[DFT (LDA)] CoAg (space group P-6m2), (11-20) surface, 9.3 Å film: computed electronic band gap = 0.00 eV
[DFT-PBEsol] (11-20) AsBiGa2 surface (space group R3m, No. 160), 6.4 Å film: average nearest-neighbour interatomic distance = 2.537 Å, extent of the slab's atomic coordinates along the surface normal = 5.033 Å, shortest interatomic distance d_min = 2.455 Å
[revTPSS] zinc diphosphide, (001) film, about 14 Å thick: CBM depth below vacuum = 3.47 eV
[DFT (LDA)] (11-20) IGZO surface (space group R3m, No. 160), 5.0 Å film: CBM depth below vacuum = 5.10 eV
[DFT-PBEsol] Au5CuSn6 (space group R-3, No. 148), neutral v_Sn center, 24-atom cell, from the pure elements: formation energy = 1.49 eV
[PET-OMat-S (machine-learned potential)] Al3InN6Y2 (space group C2/m, No. 12): volume per atom = 11.2 Å3/atom
[DFT-HSE06] Ge4Se3S, Sb substituting for S in a sheet, 1 in 4 (remark: doubtful: the step to a band edge, which was taken from another method's bands, may not hold here): computed E_LUMO − E_HOMO = 0.000 eV
[DFT-PBE] CoNiO6Ti2 (space group R3, No. 146), Al_Co center, 1 in 4: computed largest gap near E_F = 0.483 eV, computed E_LUMO − E_HOMO = 0.000 eV